First-principles data

Calculations on triclinic KNa$_{2}$Ge$_{3}$S$_{6}$ [P$\bar{1}$] with HSEsol yield a magnetic moment of 0.00 μB/atom.
Calculations on tetragonal ThOTe [P4/nmm] with DFT-r2SCAN yield a magnetic moment of 0.00 μB/atom.
Calculations on orthorhombic NiPd$_{3}$Si$_{4}$ [Pmc2$_{1}$] with DFT-r2SCAN yield a magnetic moment of 0.00 μB/atom.
Calculations on CaLa2SnO6 [R-3] with DFT-HSE06 yield a magnetic moment of 0.00 μB/atom.
With HSEsol, we obtain for monoclinic CuP$_{15}$ [P2$_{1}$/c] a magnetic moment of 0.00 μB/atom.
With DFT-r2SCAN, we obtain for trigonal Rb$_{2}$BaO$_{2}$ [P$\bar{3}$m1] a magnetic moment of 0.00 μB/atom.
Calculations on tetragonal CsV$_{14}$S$_{4}$ [P4/mmm] with DFT-PBEsol yield a magnetic moment of 0.00 μB/atom.
With DFT-r2SCAN, we obtain for orthorhombic MnFe$_{2}$B [Pnma] a magnetic moment of 1.95 μB/atom.
Calculations on MgBe3Se4 [P-4m2] with DFT-r2SCAN yield a magnetic moment of 0.00 μB/atom.
Calculations on monoclinic MnNiGa$_{2}$ [C2/m] with DFT-r2SCAN yield a magnetic moment of 0.00 μB/atom.
With r2SCAN+rVV10, we obtain for hexagonal BaBeSi [P6$_{3}$/mmc] a magnetic moment of 0.00 μB/atom.
With DFT-r2SCAN, we obtain for Be2BPN4 [I-42m] a magnetic moment of 0.00 μB/atom.
Calculations on orthorhombic MnCo$_{5}$GeSi [Pmmn] with DFT-r2SCAN yield a magnetic moment of 1.26 μB/atom.
Calculations on tetragonal YZr$_{2}$N$_{3}$ [I4/mmm] with DFT-r2SCAN yield a magnetic moment of 0.00 μB/atom.
With DFT-PBEsol, we obtain for rhombohedral KLaTh$_{2}$Te$_{4}$ [R$\bar{3}$m] a magnetic moment of 0.00 μB/atom.
Calculations on tetragonal Ca$_{3}$YO$_{3}$N [I$\bar{4}$2m] with DFT-r2SCAN yield a magnetic moment of 0.00 μB/atom.
With DFT-r2SCAN, we obtain for rhombohedral YCuZr$_{2}$O$_{6}$ [R$\bar{3}$m] a magnetic moment of 0.00 μB/atom.
Calculations on monoclinic CuSc$_{5}$Hf$_{2}$Ta$_{8}$O$_{32}$ [C2] with DFT-HSE06 yield a magnetic moment of 0.00 μB/atom.
Calculations on cubic Sc$_{2}$Ti$_{2}$N$_{4}$H [Fd$\bar{3}$m] with DFT-r2SCAN yield a magnetic moment of 0.00 μB/atom.
Calculations on Sc5O7 [C2/m] with DFT-r2SCAN yield a magnetic moment of 0.00 μB/atom.
Calculations on monoclinic Na$_{2}$LiBiO$_{4}$ [P2/c] with r2SCAN+rVV10 yield a magnetic moment of 0.00 μB/atom.
With DFT-r2SCAN, we obtain for orthorhombic Sc$_{5}$As$_{3}$ [Pnma] a magnetic moment of 0.00 μB/atom.
Calculations on tetragonal TiGeO$_{4}$ [I4$_{1}$md] with DFT-HSE06 yield a magnetic moment of 0.00 μB/atom.
With DFT-r2SCAN, we obtain for tetragonal Sc$_{2}$BC$_{2}$ [I4/mmm] a magnetic moment of 0.00 μB/atom.